DFT results

| Crystal | Symmetry | Functional | Configurational energy relative to the ordered C2/m structure containing 50% unlike pairs [meV per atom] |
|---|---|---|---|
| monoclinic AlSc2N3 | C2/m | PBE | -44.26 |